Calculated properties

amorphous SiO2 with 4.1 OH per nm², band of the Hf-N stretch of N bonded to two C and Hf (mixed with the rock of CH3 bonded to C; the higher in wavenumber of 2 such; one mode per cell) at the reacting site before the step O-H* + (O)2Hf(NEtMe)2* → (O)3Hf(NEtMe)* + HNEtMe (earlier: Hf(NEtMe)4 binds at O-H and loses NEtMe as HNEtMe, then the grafted group loses NEtMe as HNEtMe to another O-H), 1.5 nm² cell
functional: r2SCAN+rVV10
remark: not checked against measurements; one small patch, and a learned potential made the glass
absolute IR intensity A per cell (E-field perpendicular to the surface): 0.0 km/mol